Crystal	Case	Method	Remark	Migration barrier (in all three dimensions) [eV]
Al2O3	Cu migration by the interstitial mechanism, corundum, charge +2, unpaired electrons: 1	r²SCAN	this method missed its lab check	2.09